Computed values

| Crystal | Symmetry | Theory | Remark | Energy of mixing from Ti2MnIn and Ti2MnTl in the P4/mmm structure [meV/atom] |
|---|---|---|---|---|
| Ti6Mn3Tl2In intermetallic | Cmmm, #65 | rSCAN | doubtful: it includes the strain energy of another functional's geometry | 1.225 |